Computed values

Within r2SCAN+rVV10, Al0.83Sc0.17N (wurtzite), Y content 8.33% of cation sites (no applied stress, one SQS realization with cell contents Al36Sc8Y4N48) is found to have a mean Z*⊥(N), perpendicular to c of -2.72 e and a Z*33(N), mean, with axis 3 along c of -2.87 e.

Within r2SCAN+rVV10, wurtzite-structure Al0.75Sc0.25N with 6.25% cation-site occupancy by silicon and 2.08% charge-compensating metal-site vacancies ((0001) film, εxx = εyy = +1%, single SQS cell (Al32Sc12Si3N48)) is found to have a mean Z*⊥(N), perpendicular to c of -2.70 e and a Z*33(N), mean, with axis 3 along c of -2.87 e.

wurtzite AlN co-doped with Zn (8.33% of cation sites) and Hf (8.33% of cation sites) ((0001) film, εxx = εyy = 0%, single SQS cell (Al40Zn4Hf4N48)) was studied in r2SCAN+rVV10, where its mean Z*⊥(N), perpendicular to c equals -2.59 e and its Z*33(N), mean, with axis 3 along c equals -2.79 e.

Within r2SCAN+rVV10, wurtzite GaN co-doped with Mg (16.7% of cation sites) and Si (16.7% of cation sites) ((0001) film, εxx = εyy = 0%, single SQS cell (Ga32Mg8Si8N48)) is found to have a mean Z*⊥(N), perpendicular to c of -2.59 e and a Z*33(N), mean, with axis 3 along c of -2.71 e.

wurtzite GaN with Zn on 8.33% of the cation sites and Hf on 8.33% of the cation sites (stress-free, one quasi-random Ga40Zn4Hf4N48 cell) was studied in r2SCAN+rVV10, where its mean Z*⊥(N), perpendicular to c equals -2.68 e and its Z*33(N), mean, with axis 3 along c equals -2.85 e.

Within r2SCAN+rVV10, wurtzite AlN with Zn on 4.17% of the cation sites and Si on 4.17% of the cation sites (stress-free, one quasi-random Al44Zn2Si2N48 cell) is found to have a mean Z*⊥(N), perpendicular to c of -2.53 e and a Z*33(N), mean, with axis 3 along c of -2.68 e.

wurtzite Al0.75Sc0.25N with Ga on 8.33% of the cation sites ((0001) film at -1% biaxial strain, one quasi-random Al32Sc12Ga4N48 cell) was studied in r2SCAN+rVV10, where its mean Z*⊥(N), perpendicular to c equals -2.71 e and its Z*33(N), mean, with axis 3 along c equals -2.84 e.

Al0.75Sc0.25N (wurtzite), La content 16.7% of cation sites (no applied stress, one SQS realization with cell contents Al28Sc12La8N48) was studied in r2SCAN+rVV10, where its mean Z*⊥(N), perpendicular to c equals -2.98 e and its Z*33(N), mean, with axis 3 along c equals -3.08 e.

wurtzite Al0.75Sc0.25N with B on 8.33% of the cation sites ((0001) film at -2% biaxial strain, one quasi-random Al32Sc12B4N48 cell) was studied in r2SCAN+rVV10, where its mean Z*⊥(N), perpendicular to c equals -2.69 e and its Z*33(N), mean, with axis 3 along c equals -2.85 e.

Within r2SCAN+rVV10, Al0.67Sc0.33N (wurtzite), B content 8.33% of cation sites ((0001) film, εxx = εyy = -1%, single SQS cell (Al28Sc16B4N48)) is found to have a mean Z*⊥(N), perpendicular to c of -2.78 e and a Z*33(N), mean, with axis 3 along c of -2.91 e.

wurtzite GaN co-doped with Ca (25% of cation sites) and Si (25% of cation sites) (no applied stress, one SQS realization with cell contents Ga24Ca12Si12N48) was studied in r2SCAN+rVV10, where its mean Z*⊥(N), perpendicular to c equals -2.69 e and its Z*33(N), mean, with axis 3 along c equals -2.75 e.

Within r2SCAN+rVV10, wurtzite Al0.67Sc0.33N with Ti on 12.5% of the cation sites and compensating vacancies on 4.17% of the cation sites (stress-free, one quasi-random Al24Sc16Ti6N48 cell) is found to have a mean Z*⊥(N), perpendicular to c of -2.87 e and a Z*33(N), mean, with axis 3 along c of -3.13 e.

wurtzite-structure Al0.75Sc0.25N with 6.25% cation-site occupancy by hafnium and 2.08% charge-compensating metal-site vacancies ((0001) film, εxx = εyy = +1%, single SQS cell (Al32Sc12Hf3N48)) was studied in r2SCAN+rVV10, where its mean Z*⊥(N), perpendicular to c equals -2.74 e and its Z*33(N), mean, with axis 3 along c equals -3.00 e.

wurtzite AlN with Li on 12.5% of the cation sites and Si on 25% of the cation sites (stress-free, one quasi-random Al30Si12Li6N48 cell) was studied in r2SCAN+rVV10, where its mean Z*⊥(N), perpendicular to c equals -2.50 e and its Z*33(N), mean, with axis 3 along c equals -2.62 e.

Al0.67Sc0.33N (wurtzite), Lu content 8.33% of cation sites (no applied stress, one SQS realization with cell contents Al28Sc16Lu4N48) was studied in r2SCAN+rVV10, where its mean Z*⊥(N), perpendicular to c equals -2.80 e and its Z*33(N), mean, with axis 3 along c equals -2.96 e.